{"formula": "trigonal SrLaCu2As2", "sg": "#164", "xc": "r2SCAN+SOC", "density of states within about 0.4 eV of the Fermi level [states/eV per atom]": 0.312}
{"formula": "L11 PdAg", "sg": "R-3m", "case": "In substituting for Pd, 1 in 16", "xc": "rev-vdW-DF2", "remark": "doubtful", "density of states within about 0.4 eV of the Fermi level [states/eV per atom]": 0.475}